Simulation summary

Within HSE06-D3(BJ)//r2SCAN+rVV10, the reaction O-AlMe(OiPr)* → O-AlHMe* + Me2C=O (β-hydride elimination; following O-H* + AlMe2(OiPr) → O-AlMe(OiPr)* + CH4; the grafted Al is bonded to one O and one OH of the surface) on α-cristobalite SiO₂(101) terminated by 4.9 non-geminal single silanol groups per nm² (1.63 nm² cell) (remark: not checked against measurements; a higher saddle may lie on the way) is found to have an energy barrier of 2.45 eV, a reverse barrier from the adsorbed products of 0.57 eV and a ΔE‡_overall, largest rise from any state to a subsequent one, desorption step included of 2.69 eV.
The reaction PH3(g) → PH2* + H* (dissociative adsorption) at the two atoms of one dimer (bare Si and bare Si) on otherwise Cl-covered Si(001) with a (2×1) reconstruction (2.36 nm² cell) was studied in HSE06-D3(BJ)//r2SCAN+rVV10 with a CCSD(T) cluster correction (remark: r2SCAN+rVV10 missed its lab check on barriers), where its Ea from the adsorbed state equals 0.90 eV, its transition-state energy relative to the separated reactants equals -0.56 eV and its reverse activation barrier Ea(rev) equals 1.98 eV.